Computed values

At the r2SCAN+U level, Ni2MnV3(PO4)6 [P1] shows a closest P–O contact distance of 1.49 Å, a closest V–O contact distance of 1.81 Å, a closest Mn–O contact distance of 1.88 Å and a closest Ni–O contact distance of 2.04 Å.
According to DFT-r2SCAN, PdAgGa3 [C2/m] has an electric field gradient (EFG) V_zz at palladium nuclei of -2.14 ×10²¹ V/m², an EFG asymmetry (Pd) of 0.17, a Pd quadrupolar coupling constant C_Q (absolute value) of 34.2 MHz, a highest zero-field quadrupole resonance frequency of the Pd nuclei of 10.2 MHz, an electric field gradient (EFG) V_zz at silver nuclei of -6.72 ×10²¹ V/m² and an EFG asymmetry (Ag) of 0.71.
According to DFT-r2SCAN, the Zr-Ta-Mo compound ZrTa5Mo6 [Immm] has an imaginary part of the interband dielectric function at 0.5 eV of 62, an imaginary part of the interband dielectric function at 0.75 eV of 37, an imaginary part of the interband dielectric function at 1 eV of 31, an imaginary part of the interband dielectric function at 1.25 eV of 30, an imaginary part of the interband dielectric function at 1.5 eV of 14 and an imaginary part of the interband dielectric function at 2 eV of 15.
At the DFT-r2SCAN level, Cu13MnSn3S16 [P-43n] shows a density of states at the Fermi level with spin-orbit coupling of 0.39 per eV per atom.